Calculated properties

ωB97X-D3(BJ) run on gaseous NbCl4(OtBu)⁺, doublet, cation of: (tert-butoxo)tetrachloroniobium (remark: the ion is at best metastable) finished: largest Cl-Nb-O angle = 106 degrees